Calculated properties

formula; case; method; remark; zero-point correction to the activation barrier [eV]
Si(100)-(2×1), with one F on each dimer atom; "etch step (*Ge)2(*GeF)SiF → the surface without it + SiF2(g) (SiF2 leaving, with its neighbour's F; Ge in place of three of the site's Si neighbours), 1.18 nm² cell"; r2SCAN+rVV10; the saddle covers only part of the step; -0.06